First-principles data

formula; system; method; longest Al-C bond length within the adsorbate [Å]; C-H bond length within the adsorbate [Å]
Al(CH₃)₂(ads) on θ-CuAl₂(001) (Al-term., 6.8 I/nm² preadsorbed); slab area 1.46 × 10⁻¹⁴ cm² per cell; rev-vdW-DF2; 1.96; 1.10